First-principles data

compound  space group  method  result
Sc3C2  R-3c  r²SCAN  μ_Sc 0.09 μB
Y2MgIr2  C2/c, no. 15  r²SCAN  electric field gradient Vzz at Y 6.93 ×10²¹ V/m²; Y-site field-gradient asymmetry parameter 0.82; electric field gradient Vzz at Mg -2.84 ×10²¹ V/m²; Mg-site field-gradient asymmetry parameter 0.31; abs(CQ) for Mg 13.7 MHz; highest nuclear quadrupole resonance frequency of magnesium 4.02 MHz
Y4N3  Pm-3m, no. 221  r²SCAN  Bader partial charge averaged over Y sites 1.65 e; Bader partial charge averaged over N sites -2.02 e
Sr2LuWO6  C2/m  r2SCAN+U  shear modulus 64.5 GPa; elastic modulus (E) 170 GPa; transverse contraction ratio 0.32; mass density 7.65 g/cm3; bulk modulus (K) 155 GPa; universal elastic anisotropy index 0.80
Li2Ag2MgCl6  C2/m, no. 12  r²SCAN  me* at 9° from the ab-plane normal 0.37 m_0; electron effective mass me* along the b direction 0.46 m_0; electron mass 9° off the a-axis 0.51 m_0
CeIrSi3  I4mm, no. 107  r²SCAN  Drude plasma frequency 2.29 eV; root-mean-square Fermi velocity 3.38 ×10⁵ m/s; bulk resistivity × electron mean free path 34.1 ×10⁻¹⁶ Ω m²; ωp,min 2.13 eV; maximum plasma frequency 2.58 eV; ρ0λ along the best axis 27.9 ×10⁻¹⁶ Ω m²
Mn3PtTe8  R-3m  r2SCAN+rVV10  bandgap calculated with spin–orbit coupling (SOC) 0.00 eV
Sc7Ir2Te2  Imm2  r²SCAN  interband contribution to ε2 at 3 eV 11; interband contribution to ε2 at 5 eV 7.9
VCr3Ir12  P4/mmm, no. 123  r²SCAN  μ_V 0.26 μB
LiZrIrGe  F-43m, no. 216  r2SCAN + spin-orbit coupling  hole-band spin splitting 6 meV; valence-band spin-splitting constant 0.12 eV Å; conduction band spin-splitting energy 0.00 meV
Sc2Ni9Sn  P4/mmm, no. 123  r²SCAN  atomic volume 12.4 Å3/atom
SrRhPdSnSb  P4/nmm, no. 129  r²SCAN  Rh 4d PDOS per atom integrated over occupied states 8.5; DOS-weighted average of E − EF over occupied Rh 4d states -2.67 eV; Pd 4d PDOS per atom integrated over occupied states 9.4; DOS-weighted average of E − EF over occupied Pd 4d states -3.39 eV; Sn 5s PDOS per atom integrated over occupied states 1.5; DOS-weighted average of E − EF over occupied Sn 5s states -7.55 eV
AgZn2  Cm, no. 8  r²SCAN  real part of the dielectric function at 633 nm -8.0; ε″(633 nm) 18
LuCoC2  Amm2  r²SCAN  Drude plasma frequency 2.61 eV; root-mean-square Fermi velocity 2.73 ×10⁵ m/s; bulk resistivity × electron mean free path 21.3 ×10⁻¹⁶ Ω m²; ωp,min 2.08 eV; maximum plasma frequency 3.24 eV; ρ0λ along the best axis 13.7 ×10⁻¹⁶ Ω m²
SrAuGe  P6_3/mmc, no. 194  r²SCAN  NN Au–Ge separation 2.54 Å; NN Sr–Au separation 3.41 Å
Ac2AgO4  I4/mmm, no. 139  r²SCAN  NN Ag–O separation 2.12 Å; NN Ac–O separation 2.49 Å
CoNi2  C2/m, no. 12  r²SCAN  Drude plasma frequency 6.50 eV; root-mean-square Fermi velocity 4.54 ×10⁵ m/s; bulk resistivity × electron mean free path 7.28 ×10⁻¹⁶ Ω m²; ωp,min 6.20 eV; maximum plasma frequency 6.84 eV; ρ0λ along the best axis 6.19 ×10⁻¹⁶ Ω m²
strontium  P6_3/mmc, no. 194  r²SCAN  lightness in the CIE L*a*b* color space 84; CIELAB a* 1; CIELAB b* 3; chroma in the CIE L*a*b* colour space 3
MnAuSb2  Pm, no. 6  r²SCAN  second-order elastic constant C46 0.2 GPa
K2PaMoO6  I4/mmm, no. 139  HSE  calculated min. direct gap 1.52 eV
Zr6PtZn  I4/mmm, no. 139  r²SCAN  g(EF) 0.71 per eV per atom
Rb4Au2BiP  Amm2, no. 38  r2SCAN+rVV10  electron band mass 0.47 m_0
Sc2Pd2Bi  P4/mbm, no. 127  r²SCAN  shear modulus 32.9 GPa; elastic modulus (E) 89.1 GPa; transverse contraction ratio 0.35; mass density 8.59 g/cm3; bulk modulus (K) 101 GPa; universal elastic anisotropy index 0.00
Rb2Zn2Te2S  C2/m, no. 12  r2SCAN+rVV10 shifted to the HSE06 gap  refractive index at 589 nm approximately along c* 2.40; index of refraction at 589 nm along a principal axis tilted 9° from a 2.43; RI at 589 nm (along b) 2.59